Within PBEsol on HSE06 geometries, a substitutional Ta impurity at the Al site in aluminum nitride (AlN) (charge -1, spin 3/2, about Cs symmetry, nucleus: Al with 4 N at 1.85 to 1.91 Å, 5.25 Å from the atom with the most spin) (remark: sensitive to the k-mesh; the isotropic part lacks core polarization) is found to have an isotropic component of the aluminum-27 hyperfine interaction of 19.6 MHz and a ²⁷Al dipolar hyperfine coupling b (A∥ = a_iso + 2b) of 0.63 MHz.

Within r²SCAN on HSE06 geometries, a substitutional Mo impurity at the Al site in sapphire (aluminium oxide) (charge 0, spin 3/2, about C3 symmetry, nucleus: Al with 6 O at 1.84 to 1.98 Å, 3.53 Å from the atom with the most spin, mean of 3 alike) (remark: the isotropic part lacks core polarization) is found to have an isotropic component of the aluminum-27 hyperfine interaction of 4.63 MHz and a ²⁷Al dipolar hyperfine coupling b (A∥ = a_iso + 2b) of 0.61 MHz.

A defect pair of a substitutional P impurity at the Si site and a substitutional Al impurity at the Si site in tetragonal hafnium orthosilicate (HfSiO₄) (I4₁/amd, no. 141) (charge +1, spin 1/2, about Cs symmetry, nucleus: Al with 4 O at 1.70 to 1.81 Å, part of the defect, 1.81 Å from the atom with the most spin) was studied in DD-PBE0 on HSE06 geometries (remark: the isotropic part lacks core polarization), where its isotropic component of the aluminum-27 hyperfine interaction equals -21.8 MHz and its ²⁷Al dipolar hyperfine coupling b (A∥ = a_iso + 2b) equals 1.46 MHz.